Computed values

La3AlO6 (lanthanum aluminum oxide) (No. 36) was studied in the RPA on formation and cohesion (on r²SCAN's orbitals), where its RPA energy of formation ΔEf equals -3.58 eV/atom. fluorite-type PtIn2 was studied in the RPA on formation and cohesion (on r²SCAN's orbitals) (remark: from fcc In), where its RPA energy of formation ΔEf equals -0.545 eV/atom. Within the RPA on formation and cohesion (on r²SCAN's orbitals), Li2LaZn2Si2 (lithium lanthanum zinc silicide) (No. 166) is found to have a RPA energy of formation ΔEf of -0.458 eV/atom. Within the RPA on formation and cohesion (on r²SCAN's orbitals), Ca2Pt3O8 (R-3m) is found to have a RPA energy of formation ΔEf of -1.49 eV/atom and a cohesive energy in the random-phase approximation of 4.53 eV/atom. Within the RPA on formation and cohesion (on r²SCAN's orbitals), V2B (vanadium boride) (No. 140) is found to have a RPA energy of formation ΔEf of -0.57 eV/atom. cotunnite-type CaH2 (No. 62) was studied in the RPA on formation and cohesion (on r²SCAN's orbitals), where its RPA energy of formation ΔEf equals -0.64 eV/atom and its cohesive energy in the random-phase approximation equals 2.71 eV/atom. When it is measured, the formation enthalpy is -186.3 kJ/mol (298 K) and the cohesive energy is 2.75 eV per atom. Sr2BeN2 (strontium beryllium nitride) (No. 139) was studied in the RPA on formation and cohesion (on r²SCAN's orbitals), where its RPA energy of formation ΔEf equals -0.95 eV/atom and its cohesive energy in the random-phase approximation equals 4.11 eV/atom. Within the RPA on formation and cohesion (on r²SCAN's orbitals), Sn3Se4 (R-3m) (remark: from white Sn) is found to have a RPA energy of formation ΔEf of -0.41 eV/atom. Within the RPA on formation and cohesion (on r²SCAN's orbitals), ScIn intermetallic (No. 123) (remark: from fcc In) is found to have a RPA energy of formation ΔEf of -0.469 eV/atom. S3 Se3 Zr2 (No. 6) was studied in the RPA on formation and cohesion (on r²SCAN's orbitals) (remark: from hcp Zr), where its RPA energy of formation ΔEf equals -1.27 eV/atom. Within the RPA on formation and cohesion (on r²SCAN's orbitals), HfCoAs (hafnium cobalt arsenide) (No. 62) (remark: from ferromagnetic hcp Co) is found to have a RPA energy of formation ΔEf of -0.81 eV/atom. Fe2Co3Si (Cmmm) was studied in the RPA on formation and cohesion (on r²SCAN's orbitals) (remark: from ferromagnetic hcp Co), where its RPA energy of formation ΔEf equals -0.252 eV/atom.